compound, system, functional, remark, result
"(OH + H)/Si0.5Ge0.5(100) (Si–OH and Ge–H on each dimer, alternate sides of the row)", "C atom (in C2H6Al; bonded to 3 H and Al; one of 2 alike) of the adsorbed product of the step O-H* + AlMe3 → O-AlMe2* + CH4, coverage 0.82 × 10¹⁴ cm⁻²", r²SCAN+rVV10, one random arrangement of the alloy; the product may have lower forms, bond length C-H 1.09 Å; bond length C-Al 1.94 Å; height above the adsorbate-free surface's top heavy atom 1.9 Å
clean AlN(10-10), "C atom (in C9H24HfN3; bonded to 2 H, N and C; one of 3 alike) of reacted Hf(NEtMe)4 (split into C9H24HfN3 (on Al and N) and C3H8N (on Al)), coverage 0.59 × 10¹⁴ cm⁻²", r²SCAN+rVV10, other products may be lower, bond length C-H 1.09 Å; bond length C-N 1.48 Å; bond length C-C 1.54 Å; height above the adsorbate-free surface's top heavy atom 2.4 Å